InAlO$_{3}$ [#194]
functional: PET-MAD-S 1.6 (machine-learned potential)
lowest optical phonon frequency at Γ (imaginary shown as negative): 96.78 1/cm

HfSnO$_{4}$ [#65]
functional: PET-OMAD-S (machine-learned potential)
lowest optical phonon frequency at Γ (imaginary shown as negative): 52.92 1/cm

RbKPb$_{2}$Cl$_{6}$ [#123]
functional: MACE-MPA-0 (machine-learned potential)
lowest optical phonon frequency at Γ (imaginary shown as negative): -49.93 1/cm

AuCu3-type LaPd$_{3}$
functional: DFT-PBE
lowest optical phonon frequency at Γ (imaginary shown as negative): 92.64 1/cm

NiFePBr, sheet, +1.6% uniaxial strain in its plane, at right angles to a shortest lattice vector, other dimensions held
functional: PET-OMat-S (machine-learned potential)
lowest optical phonon frequency at Γ (imaginary shown as negative): 91.89 1/cm

TiMo [#65], +2.4% shear deformation between [100] and [010]
functional: AM05
lowest optical phonon frequency at Γ (imaginary shown as negative): 177.4 1/cm

wurtzite GaAs [P63mc], -1.5% uniaxial strain along [11-20]
functional: bond-order (force field)
lowest optical phonon frequency at Γ (imaginary shown as negative): 92.70 1/cm

MgCuO2 [P4/mmm]
functional: vdW-DF-cx
lowest optical phonon frequency at Γ (imaginary shown as negative): -198.0 1/cm

ordered Si$_{0.5}$Ge$_{0.5}$O$_{2}$ [#109], +2% uniaxial deformation along [001]
functional: DFT-PBEsol
lowest optical phonon frequency at Γ (imaginary shown as negative): 189.3 1/cm

Hf$_{3}$Ta$_{2}$Nb$_{2}$N$_{7}$ [#160]
functional: PET-OMAD-S (machine-learned potential)
lowest optical phonon frequency at Γ (imaginary shown as negative): 42.70 1/cm

HfSSe [#156]
functional: PET-OMAD-S+D3(BJ) (machine-learned potential)
lowest optical phonon frequency at Γ (imaginary shown as negative): 113.2 1/cm

ordered In$_{0.5}$Ga$_{0.5}$Sb [#156]
functional: r2SCAN+D4
lowest optical phonon frequency at Γ (imaginary shown as negative): 35.61 1/cm

monoclinic NiTi, biaxially strained by -1.5% in the (010) plane
functional: MEAM (force field)
remark: doubtful: it relaxed to a cell whose proportions differ from the given one's by over 8%
lowest optical phonon frequency at Γ (imaginary shown as negative): 199.2 1/cm

Tl$_{3}$ClBr$_{2}$ [#187]
functional: PET-MAD-S 1.6 (machine-learned potential)
lowest optical phonon frequency at Γ (imaginary shown as negative): 25.04 1/cm

GaAl$_{2}$P$_{3}$ [#156], constrained to the InAl$_{2}$P$_{3}$ lattice
functional: DFT (LDA)
lowest optical phonon frequency at Γ (imaginary shown as negative): 86.39 1/cm
average ε$_{∞}$: 9.421

In$_{2}$GaP$_{3}$ [#44], -0.8% uniaxial deformation along [010]
functional: PET-OMAD-S (machine-learned potential)
lowest optical phonon frequency at Γ (imaginary shown as negative): 63.85 1/cm